{"compound": "MgZn3Se3Te", "space_group": "Amm2", "system": "neutral Mg vacancy, 32-atom cell, from the pure elements", "method": "hybrid DFT (HSE06)", "remark": "doubtful: it includes the strain energy of another functional's geometry", "energy of formation [eV]": 5.38}